HSE06@PBE gives Cs2Sn2Cl3I3 in P-4m2 a computed VBM–CBM gap of 1.3 eV.
HSE03 gives orthorhombic BaAg2ZrTe4 in Cmm2 (+3% uniaxial strain parallel to [100]) a computed VBM–CBM gap of 1.7 eV.